DFT results

| crystal | space group | case | functional | remark | result |
|---|---|---|---|---|---|
| monoclinic ordered Zr0.8Ti0.2N | C2/m, monoclinic | +3% biaxial strain in the (001) plane, other dimensions held | DFT-PBE | doubtful | energy relative to the unstrained structure 35.70 meV/atom |
| rhombohedral Al2GaLuO6 | R3, rhombohedral | - | LAK | doubtful | hole eff. mass (directional harmonic avg.) 3.140 m₀ |